Ca$_{5}$Bi$_{6}$NiO$_{12}$Cl$_{6}$ in #38 | r2SCAN+rVV10 | incompressibility: 51 GPa
PX-phase PbTiO$_{3}$ | r2SCAN | incompressibility: 68 GPa [observed: PbTiO3 (tetragonal perovskite, P4mm): bulk modulus = 88 GPa (single crystal, Brillouin light scattering)]
CuZnGaS3 in P21 | r2SCAN | incompressibility: 82 GPa
TiMn$_{2}$ Laves phase | r2SCAN | incompressibility: 87 GPa
Zr3NbC4 in R-3m | r2SCAN | incompressibility: 250 GPa
Ti$_{2}$Co$_{2}$NiCuIn$_{2}$ in #129 | PBEsol | incompressibility: 160 GPa
CuO in #15 | r2SCAN+U | incompressibility: 157 GPa
La$_{5}$As$_{4}$H in #87 | r2SCAN | incompressibility: 61 GPa
Sr3ScAs3 in Pnma | r2SCAN | incompressibility: 41 GPa
KCuNiF$_{6}$ in #216 | r2SCAN+U | incompressibility: 97 GPa
FeCoPt$_{2}$ in #123 | r2SCAN | incompressibility: 223 GPa
BiVO$_{4}$ in #40 | r2SCAN | incompressibility: 54 GPa [observed: BiVO4 (C2/c): bulk modulus = 150 GPa]
AlTaO4 in I41/a | PBEsol | incompressibility: 255 GPa
NaLi$_{5}$Ba$_{3}$Fe$_{3}$Al$_{3}$As$_{8}$P in #59 | PBEsol | incompressibility: 61 GPa
Li$_{4}$CaSeI$_{4}$ in #156 | r2SCAN | incompressibility: 20 GPa
zinc-blende BP in F-43m | r2SCAN+rVV10 | incompressibility: 171 GPa [observed: bulk modulus = 169 GPa]
Ba$_{6}$Ni$_{3}$ScHfOsO$_{18}$ in #160 | r2SCAN | incompressibility: 142 GPa
CrOsO$_{4}$ in #30 | r2SCAN | incompressibility: 234 GPa
AlSiO2N in Cc | r2SCAN | incompressibility: 139 GPa
Co$_{2}$PtCu$_{2}$ in #51 | r2SCAN | incompressibility: 202 GPa
Fe$_{6}$CoRh$_{2}$ in #139 | r2SCAN | incompressibility: 198 GPa
SiTe$_{2}$ in #122 | r2SCAN | incompressibility: 17 GPa
ReBe2 in P6/mmm | r2SCAN | incompressibility: 230 GPa
SrLaMnSbO$_{6}$ in #7 | r2SCAN+U | incompressibility: 143 GPa
KGdYCl$_{4}$ in #1 | r2SCAN | incompressibility: 31 GPa
Mn$_{2}$Al in #227 | PBEsol | incompressibility: 220 GPa
Ti$_{4}$Mn$_{2}$C$_{5}$As in #194 | PBEsol | incompressibility: 243 GPa
TaMn3Pd12 in P4/mmm | r2SCAN | incompressibility: 173 GPa
MgTiTa$_{2}$N$_{4}$ in #51 | r2SCAN | incompressibility: 296 GPa
Co$_{3}$NiPdPtCu$_{4}$ in #123 | r2SCAN | incompressibility: 193 GPa
Co$_{2}$PdPtGe$_{2}$ in #99 | r2SCAN | incompressibility: 173 GPa
Mo$_{5}$O$_{14}$ in #10 | r2SCAN+U | incompressibility: 45 GPa